When MgMn6Si6 (P6/mmm) is calculated with DFT-r2SCAN, the magnetic moment is 0.00 μB/atom.
When ReOBr4 (I4/m) is calculated with r2SCAN+rVV10, the magnetic moment is 0.17 μB/atom.
We ran DFT-r2SCAN on ScCo2As2 (P4/nmm) and found that its magnetic moment is 0.14 μB/atom.
When BaAg2AuBr8 (P-1) is calculated with r2SCAN+rVV10, the magnetic moment is 0.00 μB/atom.